First-principles data

According to r2SCAN ΔSCF, an O atom (neighbours Zn at 1.84 Å (which has 3 O), Zn at 1.90 Å (4 O), In at 2.07 Å (6 O)) in amorphous InGaZnO4 of low density (4.75 g/cm³) (defect-free, quenched sample 3) (remark: not checked against measurements; a learned potential made the glass) has an O 1s core-level binding energy shift relative to the O average in the defect-free film of -0.27 eV.

At the PBEsol ΔSCF on r2SCAN+rVV10 geometries level, an O atom (in CH3O3S; bonded to S) of the adsorbed product of the step OH* + MeSO3H → O3SMe* + H2O on α-cristobalite SiO2(101) with 4.9 single silanols per nm² (coverage 0.61 per nm²) (remark: not checked against measurements; the product may have lower forms) shows an O 1s XPS chemical shift from O bound to S in gas-phase methanesulfonic acid (MSA) of -0.24 eV.